With r²SCAN+rVV10//rev-vdW-DF2, we obtain for the reaction Ru(EtCp)* → Ru* + (EtCp)* on Ru(10-15) (remark: the same calculation in rev-vdW-DF2 missed its lab check) a forward barrier E$_a$,fwd, referenced to the adsorbed reactant of 1.12 eV.